Computed values

According to r²SCAN+rVV10, non-crystalline AlYSiBOx (Al:Y:Si:B = 37:25:24:14) (remark: a learned potential made the glass) has a mass per unit volume of 3.468 g/cm3, a modulus of elasticity in tension of 108 GPa, a mean number of nearest neighbours around a cation of 4.73, a mean bond length ⟨d⟩ of 1.915 angstrom and an E_form of -3.24 eV per atom.

At the r²SCAN+rVV10 level, non-crystalline NbLaAlOx (Nb:La:Al = 50:30:20) (remark: a learned potential made the glass) shows a mass per unit volume of 4.949 g/cm3, a modulus of elasticity in tension of 72.2 GPa, a mean number of nearest neighbours around a cation of 5.92, a mean bond length ⟨d⟩ of 2.148 angstrom and an E_form of -3.22 eV per atom.

According to r²SCAN+rVV10, non-crystalline ZnSnSiOx (Zn:Sn:Si = 64:20:16) (remark: a learned potential made the glass) has a mass per unit volume of 5.328 g/cm3, a modulus of elasticity in tension of 100 GPa, a mean number of nearest neighbours around a cation of 4.62, a mean bond length ⟨d⟩ of 1.960 angstrom and an E_form of -1.91 eV per atom.

At the r2SCAN meta-GGA level, amorphous Ti56Ca39B5 (remark: a learned potential made the glass) shows a mass per unit volume of 2.714 g/cm3, an average coordination number of 11.8, a mean bond length ⟨d⟩ of 3.258 angstrom and an E_form of 0.216 eV per atom.

According to r²SCAN+rVV10, amorphous Ge18Se48Te34 (remark: a learned potential made the glass) has a mass per unit volume of 4.730 g/cm3, a modulus of elasticity in tension of 15.6 GPa, an average coordination number of 2.39, a mean bond length ⟨d⟩ of 2.508 angstrom and an E_form of -0.0543 eV per atom.

According to r²SCAN+rVV10, amorphous Si67B19Al8Ca6 oxide (remark: a learned potential made the glass) has a mass per unit volume of 2.346 g/cm3, a modulus of elasticity in tension of 64.7 GPa, a mean number of nearest neighbours around a cation of 3.94, a mean bond length ⟨d⟩ of 1.668 angstrom and an E_form of -2.93 eV per atom.

According to r²SCAN+rVV10, non-crystalline BiZrHfOx (Bi:Zr:Hf = 50:45:5) (remark: a learned potential made the glass) has a mass per unit volume of 7.295 g/cm3, a modulus of elasticity in tension of 81.1 GPa, a mean number of nearest neighbours around a cation of 5.83, a mean bond length ⟨d⟩ of 2.202 angstrom and an E_form of -2.58 eV per atom.

At the r²SCAN+rVV10 level, non-crystalline Ge–Te–Se (19 at.% Ge, 36 at.% Te and 45 at.% Se) (remark: a learned potential made the glass) shows a mass per unit volume of 4.822 g/cm3, a modulus of elasticity in tension of 16.0 GPa, an average coordination number of 2.43, a mean bond length ⟨d⟩ of 2.513 angstrom and an E_form of -0.0576 eV per atom.

According to r2SCAN meta-GGA, amorphous Fe66B17C9Cr8 (remark: a learned potential made the glass) has a mass per unit volume of 7.149 g/cm3, an average coordination number of 11.7, a mean bond length ⟨d⟩ of 2.443 angstrom and an E_form of 0.119 eV per atom.

At the r²SCAN+rVV10 level, amorphous Hf40Ta29Nb16Zr15 oxide (remark: a learned potential made the glass) shows a mass per unit volume of 7.350 g/cm3, a modulus of elasticity in tension of 119 GPa, a mean number of nearest neighbours around a cation of 6.08, a mean bond length ⟨d⟩ of 2.049 angstrom and an E_form of -3.34 eV per atom.

According to r²SCAN+rVV10, non-crystalline Ge–Si–Sb–Te (35 at.% Ge, 20 at.% Si, 15 at.% Sb and 30 at.% Te) (remark: a learned potential made the glass) has a mass per unit volume of 4.988 g/cm3, a modulus of elasticity in tension of 39.3 GPa, an average coordination number of 3.29, a mean bond length ⟨d⟩ of 2.583 angstrom and an E_form of 0.119 eV per atom.

According to r²SCAN+rVV10, non-crystalline GeSe (atomic ratio Ge:Se = 40:60) (remark: a learned potential made the glass) has a mass per unit volume of 4.453 g/cm3, a modulus of elasticity in tension of 22.2 GPa, an average coordination number of 2.76, a mean bond length ⟨d⟩ of 2.407 angstrom and an E_form of -0.180 eV per atom.

At the r²SCAN+rVV10 level, non-crystalline Sb–Se–S (49 at.% Sb, 24 at.% Se and 27 at.% S) (remark: a learned potential made the glass) shows a mass per unit volume of 4.898 g/cm3, a modulus of elasticity in tension of 20.8 GPa, an average coordination number of 2.58, a mean bond length ⟨d⟩ of 2.629 angstrom and an E_form of -0.139 eV per atom.

At the r²SCAN+rVV10 level, non-crystalline TaBiOx (Ta:Bi = 80:20) (remark: a learned potential made the glass) shows a mass per unit volume of 7.810 g/cm3, a modulus of elasticity in tension of 82.6 GPa, a mean number of nearest neighbours around a cation of 5.67, a mean bond length ⟨d⟩ of 2.033 angstrom and an E_form of -2.78 eV per atom.

According to r²SCAN+rVV10, non-crystalline Ge–As–Se–S (11 at.% Ge, 6 at.% As, 74 at.% Se and 9 at.% S) (remark: a learned potential made the glass) has a mass per unit volume of 4.035 g/cm3, a modulus of elasticity in tension of 12.5 GPa, an average coordination number of 2.28, a mean bond length ⟨d⟩ of 2.355 angstrom and an E_form of -0.0322 eV per atom.

According to r²SCAN+rVV10, amorphous Zn69W19Sn12 oxide (remark: a learned potential made the glass) has a mass per unit volume of 6.229 g/cm3, a modulus of elasticity in tension of 84.5 GPa, a mean number of nearest neighbours around a cation of 4.73, a mean bond length ⟨d⟩ of 1.967 angstrom and an E_form of -1.81 eV per atom.

At the r²SCAN+rVV10 level, amorphous Y37Si33Al30 oxynitride with 15% N (remark: a learned potential made the glass) shows a mass per unit volume of 3.854 g/cm3, a modulus of elasticity in tension of 117 GPa, a mean number of nearest neighbours around a cation of 5.02, a mean bond length ⟨d⟩ of 2.024 angstrom and an E_form of -3.09 eV per atom.

At the r²SCAN+rVV10 level, non-crystalline Si-Al-O-N (cation ratio Si:Al = 89:11, N/(N+O) = 0.8) (remark: a learned potential made the glass) shows a mass per unit volume of 2.951 g/cm3, a modulus of elasticity in tension of 219 GPa, a mean number of nearest neighbours around a cation of 4.01, a mean bond length ⟨d⟩ of 1.738 angstrom and an E_form of -1.43 eV per atom.

At the r2SCAN meta-GGA level, amorphous Co43Fe27B22Ta8 (remark: a learned potential made the glass) shows a mass per unit volume of 9.094 g/cm3, an average coordination number of 12.1, a mean bond length ⟨d⟩ of 2.460 angstrom and an E_form of -0.0138 eV per atom.

According to r²SCAN+rVV10, non-crystalline SiAlLaOx (Si:Al:La = 54:26:20) (remark: a learned potential made the glass) has a mass per unit volume of 3.399 g/cm3, a modulus of elasticity in tension of 76.1 GPa, a mean number of nearest neighbours around a cation of 4.63, a mean bond length ⟨d⟩ of 1.925 angstrom and an E_form of -3.20 eV per atom.

According to r²SCAN+rVV10, non-crystalline Al-Si-O-N (cation ratio Al:Si = 50:50, N/(N+O) = 0.47) (remark: a learned potential made the glass) has a mass per unit volume of 3.008 g/cm3, a modulus of elasticity in tension of 185 GPa, a mean number of nearest neighbours around a cation of 4.18, a mean bond length ⟨d⟩ of 1.779 angstrom and an E_form of -2.13 eV per atom.

At the r²SCAN+rVV10 level, non-crystalline GeSbSe (atomic ratio Ge:Sb:Se = 20:50:30) (remark: a learned potential made the glass) shows a mass per unit volume of 5.537 g/cm3, a modulus of elasticity in tension of 30.1 GPa, an average coordination number of 3.00, a mean bond length ⟨d⟩ of 2.697 angstrom and an E_form of -0.00333 eV per atom.

At the r²SCAN+rVV10 level, amorphous Ge38Sb9Te53 (remark: a learned potential made the glass) shows a mass per unit volume of 5.479 g/cm3, a modulus of elasticity in tension of 24.9 GPa, an average coordination number of 2.96, a mean bond length ⟨d⟩ of 2.740 angstrom and an E_form of 0.0587 eV per atom.

According to r²SCAN+rVV10, non-crystalline Si-Al-O-N (cation ratio Si:Al = 63:37, N/(N+O) = 0.58) (remark: a learned potential made the glass) has a mass per unit volume of 2.998 g/cm3, a modulus of elasticity in tension of 197 GPa, a mean number of nearest neighbours around a cation of 4.13, a mean bond length ⟨d⟩ of 1.765 angstrom and an E_form of -1.89 eV per atom.

According to r²SCAN+rVV10, amorphous Si70Al30 oxynitride with 45% N (remark: a learned potential made the glass) has a mass per unit volume of 2.870 g/cm3, a modulus of elasticity in tension of 164 GPa, a mean number of nearest neighbours around a cation of 4.06, a mean bond length ⟨d⟩ of 1.734 angstrom and an E_form of -2.09 eV per atom.

According to a learned potential, amorphous Si54Al24La22 oxynitride with 20% N has a density (d) of 3.637 g/cm3, an atom density of 73.95 atoms/nm³ and a mean cation co-ordination number of 4.756.

At the r²SCAN+rVV10 level, non-crystalline LaHfTaOx (La:Hf:Ta = 50:35:15) (remark: a learned potential made the glass) shows a mass per unit volume of 7.651 g/cm3, a modulus of elasticity in tension of 104 GPa, a mean number of nearest neighbours around a cation of 6.63, a mean bond length ⟨d⟩ of 2.299 angstrom and an E_form of -3.67 eV per atom.

At the r²SCAN+rVV10 level, non-crystalline GaGeWOx (Ga:Ge:W = 51:29:20) (remark: a learned potential made the glass) shows a mass per unit volume of 4.854 g/cm3, a modulus of elasticity in tension of 58.4 GPa, a mean number of nearest neighbours around a cation of 4.43, a mean bond length ⟨d⟩ of 1.833 angstrom and an E_form of -1.95 eV per atom.

According to r²SCAN+rVV10, amorphous Sb41As5Se54 (remark: a learned potential made the glass) has a mass per unit volume of 5.266 g/cm3, a modulus of elasticity in tension of 20.8 GPa, an average coordination number of 2.54, a mean bond length ⟨d⟩ of 2.650 angstrom and an E_form of -0.153 eV per atom.

According to r²SCAN+rVV10, non-crystalline Ge–As–Te–Se (37 at.% Ge, 6 at.% As, 20 at.% Te and 37 at.% Se) (remark: a learned potential made the glass) has a mass per unit volume of 4.830 g/cm3, a modulus of elasticity in tension of 22.3 GPa, an average coordination number of 2.80, a mean bond length ⟨d⟩ of 2.500 angstrom and an E_form of -0.0768 eV per atom.

According to r2SCAN meta-GGA, a-W–Co–B (58 at.% W, 5 at.% Co and 37 at.% B) (remark: a learned potential made the glass) has a mass per unit volume of 15.59 g/cm3, an average coordination number of 11.5, a mean bond length ⟨d⟩ of 2.581 angstrom and an E_form of 0.0422 eV per atom.

According to r²SCAN+rVV10, non-crystalline silicon zirconium oxide (Zr/(Si+Zr) = 0.25) (remark: a learned potential made the glass) has a mass per unit volume of 2.846 g/cm3, a modulus of elasticity in tension of 66.8 GPa, a mean number of nearest neighbours around a cation of 4.34, a mean bond length ⟨d⟩ of 1.750 angstrom and an E_form of -3.10 eV per atom.